r²SCAN+rVV10 run on methylated amorphous SiO2 (a model of SiOCH), with 2.8 Si-CH3 and 1.4 OH per nm², H2O adsorbed on a full inhibitor layer of butylphosphonic acid (bound by BuPO3H2 + OH* → PC4H10O3* + H2O; 0.7 per nm²), 1.45 nm² cell (remark: one patch of a glass that a learned potential made; the slab may have a lower form) finished: nearest-neighbor distance from the molecule's O to surface H = 1.61 angstrom, nearest-neighbor distance from the molecule's H to surface O = 2.15 angstrom, net molecular charge in the adsorbed state (Bader partitioning) = 0.03 e